At the r2SCAN with half a core hole level, an O atom (of a hydroxyl; neighbours Ga at 1.88 Å (which has 4 O), In at 2.18 Å (6 O); H at 0.969 Å; 0.97 Å from the defect) at interstitial H (charge +1; as a hydroxyl; nearest metals Ga at 2.4 Å, In at 2.6 Å, Zn at 2.7 Å, Ga at 2.9 Å and Zn at 3.4 Å) in amorphous InGaZnO4 of low density (5.24 g/cm³) (1 eV broadening, energy scale calibrated to ZnO's measured peak) (remark: not checked against measurements; a learned potential made the glass) shows an O K-edge absorption cross section at the 1st of 3 peaks of 1.27 Mb, an O K-edge XAS peak cross-section (peak 2 of 3) of 1.03 Mb and a peak absorption cross section σ_peak at the oxygen K edge (3rd peak out of 3) of 0.62 Mb.

At the r2SCAN with half a core hole level, an O atom (neighbours Zn at 1.96 Å (which has 4 O), Zn at 2.01 Å (4 O), In at 2.12 Å (5 O), Zn at 2.28 Å (4 O)) in amorphous In-Zn-O with In:Zn = 1:2 (defect-free, melt-quenched sample 6, broadened by 1 eV, energy scale aligned to the experimental peak of ZnO) (remark: not checked against measurements; a learned potential made the glass) shows a σ_abs at the only O K-edge peak of 1.39 Mb.

According to LAK with a full core hole on r2SCAN geometries, an O atom (neighbours Ga at 1.83 Å (which has 4 O), Ga at 1.84 Å (4 O), In at 2.19 Å (6 O)) in amorphous In-Ga-O with In:Ga = 1:5 (defect-free, melt-quenched sample 6, broadened by 1 eV, energy scale aligned to the experimental peak of ZnO) (remark: not checked against measurements; a learned potential made the glass) has an O K-edge absorption cross section at the 1st of 2 peaks of 1.06 Mb and an O K-edge XAS peak cross-section (peak 2 of 2) of 0.37 Mb.

According to LAK with a full core hole on r2SCAN geometries, an O atom (of a hydroxyl; neighbours Ga at 1.89 Å (which has 4 O), In at 2.23 Å (6 O); H at 0.975 Å; 0.98 Å from the defect) at interstitial H (charge +1; as a hydroxyl; nearest metals Ga at 2.5 Å, In at 2.7 Å, In at 3.0 Å, Zn at 3.0 Å and Ga at 3.1 Å) in amorphous In-Ga-Zn oxide (In:Ga:Zn = 1:2:1) (1 eV broadening, energy scale calibrated to ZnO's measured peak) (remark: not checked against measurements; a learned potential made the glass) has an O K-edge absorption cross section at the 1st of 3 peaks of 1.53 Mb, an O K-edge XAS peak cross-section (peak 2 of 3) of 1.17 Mb and a peak absorption cross section σ_peak at the oxygen K edge (3rd peak out of 3) of 0.41 Mb.

At the r2SCAN with half a core hole level, an O atom (neighbours Zn at 1.92 Å (which has 4 O), In at 2.10 Å (6 O), In at 2.15 Å (6 O), In at 2.25 Å (6 O)) in amorphous oxide with a metal composition of In:Ga:Zn = 2:1:3 (no defects, quench no. 1, restructured to lower energy, spectral broadening 1 eV, energy calibration based on the experimental peak position of ZnO) (remark: not checked against measurements; a learned potential made the glass) shows an O K-edge absorption cross section at the 1st of 3 peaks of 1.15 Mb, an O K-edge XAS peak cross-section (peak 2 of 3) of 0.89 Mb and a peak absorption cross section σ_peak at the oxygen K edge (3rd peak out of 3) of 0.84 Mb.

According to r2SCAN with a full core hole, an O atom (neighbours Ga at 1.84 Å (which has 4 O), Ga at 1.90 Å (4 O), In at 2.11 Å (5 O); 2.45 Å from the defect) at an O vacancy (charge +2; the missing O was bonded to 2 In and 2 Ga; nearest metals Ga at 2.3 Å, In at 2.4 Å, Ga at 2.4 Å, In at 2.4 Å and Ga at 3.3 Å) in amorphous In-Ga-O with In:Ga = 1:2 (1 eV broadening applied, energy calibrant: measured ZnO peak) (remark: not checked against measurements; a learned potential made the glass) has an O K-edge absorption cross section at the 1st of 4 peaks of 0.84 Mb, an O K-edge XAS peak cross-section (peak 2 of 4) of 0.82 Mb, a peak absorption cross section σ_peak at the oxygen K edge (3rd peak out of 4) of 0.91 Mb and an O K-edge absorption cross section at the 4th of 4 peaks of 0.27 Mb.

At the r2SCAN with half a core hole level, an O atom (neighbours Ga at 1.86 Å (which has 4 O), Ga at 1.94 Å (3 O), Zn at 1.94 Å (4 O); 3.08 Å from the defect) at an O vacancy (charge 0; the missing O was bonded to 1 Ga and 2 Zn; nearest metals Ga at 1.4 Å, Zn at 1.6 Å, Zn at 2.2 Å, Ga at 3.1 Å and Ga at 3.5 Å) in amorphous Ga-Zn-O with Ga:Zn = 1:1 (1 eV broadening applied, energy calibrant: measured ZnO peak) (remark: not checked against measurements; a learned potential made the glass) shows an O K-edge absorption cross section at the 1st of 2 peaks of 0.99 Mb and an O K-edge XAS peak cross-section (peak 2 of 2) of 1.06 Mb.

According to r2SCAN with half a core hole, an O atom (neighbours Ga at 1.79 Å (which has 4 O), In at 2.10 Å (6 O), In at 2.13 Å (6 O)) in amorphous In-Ga-O with In:Ga = 2:1 (defect-free, melt-quenched sample 3, broadened by 1 eV, energy scale aligned to the experimental peak of ZnO) (remark: not checked against measurements; a learned potential made the glass) has an O K-edge absorption cross section at the 1st of 2 peaks of 0.88 Mb and an O K-edge XAS peak cross-section (peak 2 of 2) of 1.15 Mb.

At the LAK with a full core hole on r2SCAN geometries level, an O atom (neighbours Ga at 1.82 Å (which has 4 O), Zn at 1.88 Å (4 O), Zn at 1.96 Å (4 O)) in amorphous oxide with a metal composition of In:Ga:Zn = 1:1:4 (defect-free, melt-quenched sample 6, broadened by 1 eV, energy scale aligned to the experimental peak of ZnO) (remark: not checked against measurements; a learned potential made the glass) shows an O K-edge absorption cross section at the 1st of 2 peaks of 0.70 Mb and an O K-edge XAS peak cross-section (peak 2 of 2) of 1.20 Mb.

According to LAK with a full core hole on r2SCAN geometries, an O atom (neighbours Zn at 1.96 Å (which has 4 O), In at 2.13 Å (5 O), In at 2.17 Å (6 O), In at 2.22 Å (5 O)) in amorphous oxide with a metal composition of In:Ga:Zn = 5:1:6 (defect-free, melt-quenched sample 7, broadened by 1 eV, energy scale aligned to the experimental peak of ZnO) (remark: not checked against measurements; a learned potential made the glass) has an O K-edge absorption cross section at the 1st of 3 peaks of 1.24 Mb, an O K-edge XAS peak cross-section (peak 2 of 3) of 0.54 Mb and a peak absorption cross section σ_peak at the oxygen K edge (3rd peak out of 3) of 0.43 Mb.

According to LAK with a full core hole on r2SCAN geometries, an O atom (neighbours Zn at 1.99 Å (which has 4 O), In at 2.09 Å (5 O), In at 2.14 Å (5 O), In at 2.21 Å (6 O)) in amorphous In-Zn-O with In:Zn = 2:1 (defect-free, melt-quenched sample 6, broadened by 1 eV, energy scale aligned to the experimental peak of ZnO) (remark: not checked against measurements; a learned potential made the glass) has an O K-edge absorption cross section at the 1st of 3 peaks of 0.78 Mb, an O K-edge XAS peak cross-section (peak 2 of 3) of 0.89 Mb and a peak absorption cross section σ_peak at the oxygen K edge (3rd peak out of 3) of 0.86 Mb.

At the r2SCAN with half a core hole level, an O atom (of a hydroxyl; neighbours Zn at 2.02 Å (which has 4 O), Zn at 2.08 Å (4 O), In at 2.46 Å (5 O); H at 0.989 Å; 0.99 Å from the defect) at interstitial H (charge +1; as a hydroxyl; nearest metals Zn at 2.2 Å, Zn at 2.4 Å, Ga at 2.4 Å, In at 2.7 Å and Zn at 2.8 Å) in amorphous oxide with a metal composition of In:Ga:Zn = 1:3:6 (1 eV broadening applied, energy calibrant: measured ZnO peak) (remark: not checked against measurements; a learned potential made the glass) shows an O K-edge absorption cross section at the 1st of 2 peaks of 1.34 Mb and an O K-edge XAS peak cross-section (peak 2 of 2) of 0.47 Mb.

At the r2SCAN with a full core hole level, an O atom (neighbours In at 2.10 Å (which has 5 O), In at 2.11 Å (6 O), In at 2.14 Å (5 O), In at 2.34 Å (6 O); 2.11 Å from the defect) at an O vacancy (charge +2; the missing O was bonded to 4 In; nearest metals In at 2.1 Å, In at 2.4 Å, In at 2.6 Å, In at 3.1 Å and In at 3.1 Å) in amorphous In-Zn oxide (In:Zn = 5:1) (1 eV broadening, energy scale calibrated to ZnO's measured peak) (remark: not checked against measurements; a learned potential made the glass) shows an O K-edge absorption cross section at the 1st of 3 peaks of 1.25 Mb, an O K-edge XAS peak cross-section (peak 2 of 3) of 0.65 Mb and a peak absorption cross section σ_peak at the oxygen K edge (3rd peak out of 3) of 0.51 Mb.

At the LAK with a full core hole on r2SCAN geometries level, an O atom (neighbours Ga at 1.77 Å (which has 4 O), Zn at 1.86 Å (4 O), Ga at 1.88 Å (4 O)) in amorphous Ga-Zn oxide (Ga:Zn = 5:1) (defect-free, quenched sample 2, 1 eV broadening, energy scale calibrated to ZnO's measured peak) (remark: not checked against measurements; a learned potential made the glass) shows an O K-edge absorption cross section at the 1st of 3 peaks of 1.20 Mb, an O K-edge XAS peak cross-section (peak 2 of 3) of 1.02 Mb and a peak absorption cross section σ_peak at the oxygen K edge (3rd peak out of 3) of 0.39 Mb.

At the LAK with a full core hole on r2SCAN geometries level, an O atom (of a hydroxyl; neighbours Ga at 1.83 Å (which has 4 O), Zn at 2.01 Å (5 O); H at 1.008 Å; 1.01 Å from the defect) at interstitial H (charge +1; as a hydroxyl; nearest metals Ga at 2.3 Å, Ga at 2.4 Å, Zn at 2.5 Å, Zn at 2.6 Å and Ga at 3.1 Å) in amorphous oxide with a metal composition of In:Ga:Zn = 1:4:1 (1 eV broadening applied, energy calibrant: measured ZnO peak) (remark: not checked against measurements; a learned potential made the glass) shows an O K-edge absorption cross section at the 1st of 3 peaks of 1.23 Mb, an O K-edge XAS peak cross-section (peak 2 of 3) of 1.21 Mb and a peak absorption cross section σ_peak at the oxygen K edge (3rd peak out of 3) of 0.43 Mb.

According to LAK with a full core hole on r2SCAN geometries, an O atom (neighbours In at 2.07 Å (which has 5 O), In at 2.09 Å (6 O), In at 2.09 Å (6 O)) in amorphous In-Ga oxide (In:Ga = 1:1) (defect-free, quenched sample 8, 1 eV broadening, energy scale calibrated to ZnO's measured peak) (remark: not checked against measurements; a learned potential made the glass) has an O K-edge absorption cross section at the 1st of 2 peaks of 0.99 Mb and an O K-edge XAS peak cross-section (peak 2 of 2) of 0.71 Mb.

According to r2SCAN with half a core hole, an O atom (neighbours Ga at 1.82 Å (which has 4 O), Ga at 1.84 Å (5 O), In at 2.14 Å (6 O)) in amorphous In-Ga-O with In:Ga = 3:1 (defect-free, melt-quenched sample 7, broadened by 1 eV, energy scale aligned to the experimental peak of ZnO) (remark: not checked against measurements; a learned potential made the glass) has an O K-edge absorption cross section at the 1st of 2 peaks of 1.44 Mb and an O K-edge XAS peak cross-section (peak 2 of 2) of 0.80 Mb.

According to r2SCAN with a full core hole, the mean spectrum of 8 random O atoms in amorphous Ga-Zn-O with Ga:Zn = 1:5 (defect-free, melt-quenched sample 5, broadened by 1 eV, energy scale aligned to the experimental peak of ZnO) (remark: not checked against measurements; a learned potential made the glass) has an O K-edge absorption cross section at the 1st of 2 peaks of 0.99 Mb and an O K-edge XAS peak cross-section (peak 2 of 2) of 0.97 Mb.

According to r2SCAN with half a core hole, an O atom (neighbours Ga at 1.84 Å (which has 4 O), Ga at 1.87 Å (4 O), Ga at 1.88 Å (4 O)) in amorphous Ga-Zn-O with Ga:Zn = 2:1 (defect-free, melt-quenched sample 1, broadened by 1 eV, energy scale aligned to the experimental peak of ZnO) (remark: not checked against measurements; a learned potential made the glass) has an O K-edge absorption cross section at the 1st of 3 peaks of 1.14 Mb, an O K-edge XAS peak cross-section (peak 2 of 3) of 1.51 Mb and a peak absorption cross section σ_peak at the oxygen K edge (3rd peak out of 3) of 0.54 Mb.